PBEsol gives CsLaS2 (P63/mmc, #194) a Hill-averaged shear modulus GH of 21.07 GPa, an E_VRH of 53.76 GPa, an elastic modulus C11 of 71.00 GPa, an elastic modulus C12 of 27.34 GPa and an elastic modulus C13 of 24.14 GPa.
MACE-MPA-0 (machine-learned potential) gives HgZn4Te5 (P3m1, #156) an elastic modulus C44 of 16.30 GPa, a Poisson's ratio (Hill) of 0.312, a speed of sound (longitudinal, polycrystalline) of 3.437 km s⁻¹, an aggregate shear-wave velocity VS of 1.797 km s⁻¹ and a θD from elastic constants of 190.1 K.
N12 gives CsKLi2Sn2S4 (Cm, #8) (remark: doubtful: it includes the strain energy of another functional's geometry) an alloy formation enthalpy from the C2/m parent compounds KLiSnS2 and CsLiSnS2 of 9.917 meV per atom.
rev-vdW-DF2 predicts that NbSe2 (niobium(IV) selenide) (P42/mnm, #136) (at 2.5 gigapascals) has an electronic density of states near the Fermi level (within about 0.2 eV) of 0.610 states/eV per atom.
r2SCAN predicts that Nb3V3Al2 (I4mm, #107) has a volume per atom of 15.7 Å³/atom.
HSE06 predicts that Ag2AuTlTiTe4 (P-42m, #111) has a calculated bandgap of 1.60 eV.
LDA gives InGa2Zn (Pmmm, #47) an electronic density of states near the Fermi level (within about 0.2 eV) of 0.375 states/eV per atom and a ⟨vF⟩ of 9.965 10⁵ m/s.
r2SCAN gives LaYTl2S4 (P2/m, #10) a volume per atom of 27.8 Å³/atom.
PBEsol predicts that In2AlP3 (Cm, #8) has a mass per unit volume of 4.805 g/cm3, a mean distance to the closest neighbouring atom of 2.433 Å, a cell parameter a of 5.361 Å, a b-axis lattice constant of 5.176 Å, a lattice parameter c of 8.865 Å and a conventional unit cell angle β of 100.9 °.
r2SCAN predicts that Ga3Al2P3Sb2 (Imm2, #44) ((001)-plane biaxial strain: -1%) (remark: without LO-TO splitting) has a maximum zone-center phonon frequency (no LO-TO splitting) of 423 cm-1.
r2SCAN+D3(BJ) gives KLiGa2S4 (I-4, #82) a mh* (harmonic average over directions) of 1.071 m_e.
HSE06+D3(BJ) gives InSb3SeTe5 (Pm) (remark: doubtful: the gap is so narrow that the bands may be crossed or inverted) a calculated bandgap of 0.06 eV.
r2SCAN gives Cu2HgSiSeTe3 (Cm, #8) a volume per atom of 26.6 Å³/atom.
PBEsol predicts that Ru2CuAl3 (Amm2) has a volume per atom of 13.4 Å³/atom.
PET-OMat-S (machine-learned potential) predicts that BeHg3TeS3 (R3m, #160) has an aggregate shear-wave velocity VS of 1.634 km s⁻¹ and a θD from elastic constants of 184.8 K.
MN12-L gives BeZnTeSe (Pmc21, #26) a mh* (harmonic average over directions) of 0.424 m_e.
r2SCAN+rVV10 predicts that CoI3 (R-3) (at 6 GPa) has a volume per atom of 26.1 Å³/atom.
DD-r2SCANH predicts that AgAlSeTe (Cc, #9) has a calculated bandgap of 2.48 eV.
r2SCAN predicts that Pd8Ag (I4/mmm, #139) has a volume per atom of 15.2 Å³/atom.
PBEsol gives MgWO4 (magnesium tungsten oxide) (Cmcm, #63) a mh* (harmonic average over directions) of 1.423 m_e, a Hill-averaged shear modulus GH of 41.16 GPa, an E_VRH of 101.0 GPa, a Poisson's ratio (Hill) of 0.227 and a speed of sound (longitudinal, polycrystalline) of 4.526 km s⁻¹.
LDA gives TiZr2 (I4/mmm, #139) (using the HfZr2 cell parameters) a calculated bandgap of 0.00 eV.
PBEsol+U predicts that Y3GaC (Pm-3m) has a volume per atom of 22.2 Å³/atom.
PET-OMat-S (machine-learned potential) gives Sc2GeTe (P63/mmc, #194) a Hill-averaged shear modulus GH of 39.31 GPa, an E_VRH of 98.09 GPa, an elastic modulus C11 of 104.7 GPa, an elastic modulus C12 of 39.43 GPa, an elastic modulus C13 of 46.79 GPa and an elastic modulus C33 of 108.2 GPa.
r2SCAN gives Ag2InO4 (I41/a, #88) an enthalpy of formation of -0.68 eV atom⁻¹.